{"compound": "wolframite-type MgWO4", "space_group": "P2/c", "system": "Br substituting for O (next to 1 W), 1 in 16", "method": "DFT-LDA", "total spin moment per cell [Bohr magnetons]": 1, "largest single-site spin moment (m_max) [Bohr magnetons]": 0.671}
{"compound": "cubic Y2O3", "space_group": "Ia-3", "system": "Pb substituting for Y (site 1 of 2), 1 in 16", "method": "r2SCAN meta-GGA", "total spin moment per cell [Bohr magnetons]": 1, "largest single-site spin moment (m_max) [Bohr magnetons]": 0.202}
{"compound": "thortveitite-type Sc2Si2O7", "system": "Li_Si defect, 1-in-6 replacement", "method": "GGA-PBEsol", "total spin moment per cell [Bohr magnetons]": 3.001, "largest single-site spin moment (m_max) [Bohr magnetons]": 0.568}
{"compound": "LaAlWO6 (lanthanum aluminum tungsten oxide)", "space_group": "P312", "system": "Ti_La defect, 1-in-6 replacement", "method": "GGA-PBEsol", "total spin moment per cell [Bohr magnetons]": 1, "largest single-site spin moment (m_max) [Bohr magnetons]": 0.420}
{"compound": "LiVO2 (lithium vanadium oxide)", "space_group": "I4_1/amd", "system": "O_i^0 defect, 32 atoms/cell", "method": "HSEsol", "total spin moment per cell [Bohr magnetons]": 0.000, "largest single-site spin moment (m_max) [Bohr magnetons]": 1.558}
{"compound": "wolframite-type NiMoO4", "space_group": "P2/c", "system": "Lu substituting for Mo, 1 in 8", "method": "GGA-PBEsol", "remark": "not the ground state", "total spin moment per cell [Bohr magnetons]": 12.92, "largest single-site spin moment (m_max) [Bohr magnetons]": 1.406}
{"compound": "CaIrO3-type MgGeO3", "system": "Co_Mg defect, 1-in-6 replacement", "method": "GGA-PBEsol", "total spin moment per cell [Bohr magnetons]": 3, "largest single-site spin moment (m_max) [Bohr magnetons]": 2.471}
{"compound": "ScAgP2O7", "space_group": "C2", "system": "Si substituting for P, 1 in 6", "method": "TASK", "total spin moment per cell [Bohr magnetons]": 1, "largest single-site spin moment (m_max) [Bohr magnetons]": 0.252}
{"compound": "Ga2Al4P3Sb3", "space_group": "P-4m2", "system": "V_Al^0 defect (site 1 of 2), 24 atoms/cell", "method": "SCAN+rVV10", "remark": "doubtful: the moment doesn't fit the electron count, so bands are partly filled on this k-mesh", "total spin moment per cell [Bohr magnetons]": 0.704, "largest single-site spin moment (m_max) [Bohr magnetons]": 0.074}
{"compound": "Co-Ga-Ni compound Co8Ga7Ni", "space_group": "Fd-3m", "system": "dopants far apart", "method": "r2SCAN meta-GGA", "remark": "doubtful", "total spin moment per cell [Bohr magnetons]": 6.714}
{"compound": "MgO2", "space_group": "Pa-3", "system": "Au substituting for Mg, 1 in 16", "method": "WC", "total spin moment per cell [Bohr magnetons]": 1, "largest single-site spin moment (m_max) [Bohr magnetons]": 0.433}
{"compound": "Sn2NiF6", "system": "Pt substituting for Ni in a sheet, 1 in 4", "method": "r2SCAN+rVV10", "total spin moment per cell [Bohr magnetons]": 8, "largest single-site spin moment (m_max) [Bohr magnetons]": 1.752}